Task: estimate the PBEsol+DMFT result for CaIrO3-type Fe$_{2}$O$_{3}$ (+2.4% (010) biaxial strain, out-of-plane dimension fixed).
Answer: largest lasting moment of a d shell in the paramagnet 4.763 μB and largest instantaneous moment of a d shell 4.785 μB

Q: What does PBEsol+DMFT give for intermetallic MnAl (space group Pm$\bar{3}$m, No. 221) ((001) biaxial strain, ε = +2.4%)?
A: The largest lasting moment of a d shell in the paramagnet is 1.977 μB and the largest instantaneous moment of a d shell is 2.579 μB.

Task: estimate the PBEsol+DMFT result for hexagonal Mn5Ge3 (space group P63/mcm) (-1.2% biaxial strain in the (0001) plane).
Answer: largest lasting moment of a d shell in the paramagnet 2.723 μB and largest instantaneous moment of a d shell 3.099 μB

Q: What does PBEsol+DMFT give for V$_{3}$Te$_{4}$Se$_{2}$ (space group P3m1, No. 156)?
A: The largest lasting moment of a d shell in the paramagnet is 0.889 μB, the largest instantaneous moment of a d shell is 2.038 μB and the mass enhancement of the quasiparticles is 1.928.